An O monovacancy next to Lu at the Hf position (V_O–Lu_Hf) in monoclinic hafnium dioxide in P2₁/c (at the O site with 3 Hf neighbors (average distance 2.08 Å), spin moment 0 μB in the +1 charge state and 1 μB in the 0 charge state, with the 0 charge state in a metastable structure) was studied in DD-r2SCAN (remark: from an extrapolated curve; such barriers missed their lab check, and real ones can be far lower), where its classical activation energy for electron capture at charge +1, from the CC diagram equals 0.14 eV.
H in an interstitial position next to Fe at the Ga position (Hᵢ–Fe_Ga) in wurtzite gallium mononitride (N↑ − N↓ equivalent to 5 μB at q = +1 and 4 μB at q = 0, higher-lying local minimum at q = +1) was studied in HSE06 (remark: the carrier changes its orbital on the way; one vibration describes it poorly; from an extrapolated curve; such barriers missed their lab check, and real ones can be far lower), where its classical activation energy for electron capture at charge +1, from the CC diagram equals 0.28 eV.
Within DD-r2SCAN, H in an interstitial position next to As at the Si position (Hᵢ–As_Si) in 4H-carborundum (h configuration on the Si sublattice, M(q = +2) = 0 μ_B, M(q = +1) = 1 μ_B, with the q = +1 state metastable) (remark: one charge is never the lowest (negative U); the pair isn't bound at some charges; one vibration describes it poorly; such barriers missed their lab check, and real ones can be far lower) is found to have a classical thermal barrier for hole capture from the 1D configuration-coordinate model, starting charge state +1 of 0.09 eV.
Interstitial O (Oᵢ) in baddeleyite (zirconium oxide) (total magnetic moment 0 μB for q = +2 and 1 μB for q = +1) was studied in HSE06 (remark: a lower electronic state was found; one charge is never the lowest (negative U); the carrier changes its orbital on the way; the host also self-traps holes; such barriers missed their lab check, and real ones can be far lower), where its classical thermal barrier for hole capture from the 1D configuration-coordinate model, starting charge state +1 equals 0.17 eV.